Calculated properties

Within r²SCAN+rVV10, HCl adsorbed on α-quartz SiO2(0001) with 9.7 F per nm² (coverage 0.70 per nm², intact) is found to have a shortest hydrogen bond donated by the adsorbate's Cl-H group, H···F distance of 2.06 angstrom and a largest Cl-H bond length change upon adsorption of 0.004 angstrom. Within r²SCAN+rVV10, SiH3(NMe2) adsorbed on Si(100)-(2×1), with one OH and one H on each dimer, and every OH on the same side of the row (molecularly adsorbed at 0.85 per nm²) is found to have a length of the shortest O-H···N H-bond, measured from the surface H atom to the acceptor of 1.68 angstrom, a largest Si-N bond length change upon adsorption of 0.041 angstrom, a largest C-N bond length change upon adsorption of 0.016 angstrom and a largest Si-H bond length change upon adsorption of -0.013 angstrom. Within r²SCAN+rVV10, SiH2(NHtBu)2 adsorbed on amorphous Si3N4 with 4.3 NH2 and 4.3 NH per nm² (molecularly adsorbed at 0.43 per nm²) (remark: one small patch, and a learned potential made the glass; the surface is metastable, as it has a lower form) is found to have a closest H···N hydrogen-bonding contact from adsorbate N-H to the acceptor N of 2.28 angstrom and a largest Si-N bond length change upon adsorption of 0.011 angstrom. HCl adsorbed on monolayer MoS₂ (freestanding) (molecularly adsorbed at 0.72 per nm²) was studied in r²SCAN+rVV10, where its shortest hydrogen bond donated by the adsorbate's Cl-H group, H···S distance equals 2.45 angstrom and its largest Cl-H bond length change upon adsorption equals 0.010 angstrom. Within r²SCAN+rVV10, HCl on the chlorinated monoclinic HfO₂(-111) slab, terminal Cl at 2.3 nm⁻² and bridging Cl at 6.9 nm⁻² (molecularly adsorbed at 0.76 per nm²) is found to have a closest H···Cl hydrogen-bonding contact from adsorbate Cl-H to the acceptor Cl of 2.26 angstrom and a largest Cl-H bond length change upon adsorption of 0.019 angstrom. SiMe3(NMe2) adsorbed on Si0.5Ge0.5(100), with OH on each dimer's Si and H on its Ge, on alternate sides of the row (molecularly adsorbed at 0.82 per nm²) was studied in r²SCAN+rVV10 (remark: one random arrangement of the alloy), where its length of the shortest O-H···N H-bond, measured from the surface H atom to the acceptor equals 1.64 angstrom, its largest Si-N bond length change upon adsorption equals 0.032 angstrom, its largest C-N bond length change upon adsorption equals 0.015 angstrom and its largest Si-C bond length change upon adsorption equals -0.013 angstrom. Within r²SCAN+rVV10, acetylacetone (enol) adsorbed on Ge(100)-(2×1), with one OH and one H on each dimer, and every OH on the same side of the row (molecularly adsorbed at 0.78 per nm²) is found to have a shortest donor-H-to-acceptor distance in O-H···O hydrogen bonds from the surface of 1.82 angstrom, a largest O-H bond length change upon adsorption of -0.020 angstrom and a largest C-O bond length change upon adsorption of 0.010 angstrom. OCH₃ on hydroxylated α-Al₂O₃(0001) with 15.3 bridging OH per nm² (molecularly adsorbed at 0.73 per nm²) was studied in r²SCAN+rVV10, where its shortest donor-H-to-acceptor distance in O-H···O hydrogen bonds from the surface equals 1.95 angstrom, its largest C-H bond length change upon adsorption equals 0.050 angstrom and its largest C-O bond length change upon adsorption equals -0.018 angstrom. Within r²SCAN+rVV10, W(NtBu)2(NMe2)2 adsorbed on TiN(111), with a full layer of O in the places of the next N, and H on one O in three (coverage 0.62 per nm², intact) (remark: an idealized termination; at best metastable, as a reacted form is lower in r2SCAN+rVV10) is found to have a length of the shortest O-H···N H-bond, measured from the surface H atom to the acceptor of 1.69 angstrom, a largest W-N bond length change upon adsorption of 0.054 angstrom and a largest C-N bond length change upon adsorption of 0.024 angstrom. Within r²SCAN+rVV10, CHF3 adsorbed on amorphous InGaZnO4 with 6.9 OH per nm² (coverage 0.86 per nm², intact) (remark: one small patch, and a learned potential made the glass; the surface is metastable, as it has a lower form) is found to have a length of the shortest O-H···F H-bond, measured from the surface H atom to the acceptor of 2.02 angstrom, a largest C-F bond length change upon adsorption of 0.019 angstrom and a largest C-H bond length change upon adsorption of -0.005 angstrom. Within r²SCAN+rVV10, HCl adsorbed on fluorinated MgO(111), with 13.1 bridging F per nm² (molecularly adsorbed at 1.09 per nm²) is found to have a shortest hydrogen bond donated by the adsorbate's Cl-H group, H···F distance of 2.08 angstrom and a largest Cl-H bond length change upon adsorption of 0.005 angstrom. Within r²SCAN+rVV10, H₂O on GaN(0001) terminated by a 3:1 mix of NH₂ and NH₃ on the top Ga atoms (molecularly adsorbed at 0.95 per nm²) (remark: the slab has an unscreened polarization field) is found to have a shortest hydrogen bond donated by the adsorbate's O-H group, H···N distance of 1.88 angstrom and a largest O-H bond length change upon adsorption of 0.024 angstrom. HfCp(NMe2)3 adsorbed on hydroxylated wurtzite ZnO(10-10), with 3.0 terminal OH, 3.0 bridging OH and 3.0 H2O per nm² (coverage 0.75 per nm², intact) was studied in r²SCAN+rVV10 (remark: at best metastable, as a reacted form is lower in r2SCAN+rVV10), where its length of the shortest O-H···N H-bond, measured from the surface H atom to the acceptor equals 1.98 angstrom, its largest Hf-N bond length change upon adsorption equals 0.065 angstrom, its largest Hf-C bond length change upon adsorption equals -0.018 angstrom and its largest C-N bond length change upon adsorption equals 0.014 angstrom. HCl on AlN(0001) terminated by a 3:1 mix of OH and H₂O on the top Al atoms (molecularly adsorbed at 1.00 per nm²) was studied in r²SCAN+rVV10 (remark: the slab has an unscreened polarization field; the surface is metastable, as it has a lower form; at best metastable, as a reacted form is lower in r2SCAN+rVV10), where its shortest hydrogen bond donated by the adsorbate's Cl-H group, H···O distance equals 1.96 angstrom and its largest Cl-H bond length change upon adsorption equals 0.015 angstrom. Within r²SCAN+rVV10, H₂O on OH-terminated 4H-SiC(0001), all top-layer Si dangling bonds capped by OH (molecularly adsorbed at 1.02 per nm²) (remark: an idealized termination) is found to have a shortest donor-H-to-acceptor distance in O-H···O hydrogen bonds from the surface of 1.62 angstrom and a largest O-H bond length change upon adsorption of 0.015 angstrom.